crystal  symmetry  method  DOS within ~0.4 eV of E_F [states/eV per atom]
TiZrHfN3  P-6m2, No. 187  DFT-PBEsol  0.280